DFT results

Task: estimate the r2SCAN+D3(BJ)-ATM result for TaAlRu intermetallic (No. 51).
Answer: energy of formation -0.3 eV/atom

Task: estimate the PET-OMat-S (machine-learned potential) result for Co₃SiTe₄ (No. 121).
Answer: energy of formation 0.1 eV/atom

Task: estimate the GGA-PBEsol result for MnCoPd₂ intermetallic (No. 12).
Answer: energy of formation 0.1 eV/atom

Task: estimate the r²SCAN result for ordered InP₀.₂As₀.₈ (No. 166).
Answer: energy of formation -0.1 eV/atom

Task: estimate the PET-OMat-S (machine-learned potential) result for Ir₂Co₂RhAl₅ intermetallic (No. 12).
Answer: energy of formation -0.8 eV/atom

Q: What does HSE06+D3(BJ) give for C20H10N4S2 (P-1) (remark: doubtful: it includes the strain energy of another functional's geometry)?
A: The energy of formation is 0.1 eV/atom.

Q: What does MACE-MPA-0 (machine-learned potential) give for AuCuIn₂O₂Se₂ (No. 115)?
A: The energy of formation is -0.6 eV/atom.

Q: What does LDA give for Li₄Sc₃InTe₈ (lithium scandium indium telluride) (No. 12) (remark: doubtful: it includes the strain energy of another functional's geometry)?
A: The energy of formation is -1.0 eV/atom.

Q: What does LDA give for YMnCoGe2 (I-4m2) (remark: doubtful: it includes the strain energy of another functional's geometry)?
A: The energy of formation is -0.6 eV/atom.

Task: estimate the GGA-PBEsol result for K₂Au₄AsP (No. 1).
Answer: energy of formation -0.3 eV/atom

Q: What does GAM give for Cd4HgSe5 (I4/mmm)?
A: The energy of formation is -0.2 eV/atom.

Q: What does rev-vdW-DF2 give for HfTiVTe₆ (hafnium titanium vanadium telluride) (No. 156)?
A: The energy of formation is -0.6 eV/atom.

Q: What does r2SCAN+rVV10 give for SbBS (No. 166)?
A: The energy of formation is 0.4 eV/atom.

Q: What does GGA-PBEsol give for Nb₃TiB₂Sn₂ (No. 156)?
A: The energy of formation is -0.5 eV/atom.

Q: What does vdW-DF2 give for MgIn₂O₄ (magnesium indium oxide) (No. 64)?
A: The energy of formation is -2.1 eV/atom.

Q: What does GGA-PBEsol give for FeCo₃Pd₄Ni₆ intermetallic (No. 6)?
A: The energy of formation is 0.1 eV/atom.

Q: What does r2SCAN+D3(BJ) give for V₂Zr₃S₃Se₇ (No. 156)?
A: The energy of formation is -1.3 eV/atom.

Task: estimate the TM result for La₃Cu intermetallic (No. 123) (remark: doubtful: it includes the strain energy of another functional's geometry).
Answer: energy of formation 0.0 eV/atom

Q: What does HSE06 give for Y₂CuAgO₄ (yttrium copper silver oxide) (No. 187)?
A: The energy of formation is -2.5 eV/atom.

Task: estimate the MACE-MPA-0 (machine-learned potential) result for Pb2SnNbO6 (P4/mmm).
Answer: energy of formation -1.8 eV/atom

Q: What does HSE06 give for GaAlB₂As₄ (No. 46)?
A: The energy of formation is -0.1 eV/atom.

Task: estimate the GGA-PBEsol result for RbLiH₂Br₂Cl₂ (No. 5) (C2 order with 44% unlike pairs).
Answer: energy of formation -1.2 eV/atom

Task: estimate the AM05 result for Mo6PtNi2 (P-3m1) (remark: doubtful: it includes the strain energy of another functional's geometry).
Answer: energy of formation 0.2 eV/atom

Q: What does r²SCAN give for Ga2Al2N3As (Cm)?
A: The energy of formation is -0.7 eV/atom.

Q: What does r2SCAN+SOC give for Ti₅Ta intermetallic (No. 189)?
A: The energy of formation is 0.1 eV/atom.

Task: estimate the MS2 result for Cd2Zn2SSe3 (R3m) (remark: doubtful: it includes the strain energy of another functional's geometry).
Answer: energy of formation -0.6 eV/atom

Q: What does optPBE-vdW give for RhNi₆Au intermetallic (No. 123) (remark: doubtful: it includes the strain energy of another functional's geometry)?
A: The energy of formation is 0.1 eV/atom.

Task: estimate the SevenNet-0 (machine-learned potential) result for TiTaW₄ intermetallic (No. 216).
Answer: energy of formation -0.1 eV/atom

Q: What does PET-OMat-S (machine-learned potential) give for MgSn₂I₆ (magnesium tin iodide) (No. 12) (remark: doubtful: it includes the strain energy of another functional's geometry)?
A: The energy of formation is -0.8 eV/atom.

Task: estimate the r2SCAN+D4 result for C4H9PO4S (Pc).
Answer: energy of formation -0.5 eV/atom

Q: What does vdW-DF-cx give for BaCoBi₂ intermetallic (No. 63) (spins ferromagnetic) (remark: doubtful: it includes the strain energy of another functional's geometry)?
A: The energy of formation is -0.3 eV/atom.

Task: estimate the LDA result for In₃Ga₂P₄As (No. 119) (remark: doubtful: it includes the strain energy of another functional's geometry).
Answer: energy of formation -0.2 eV/atom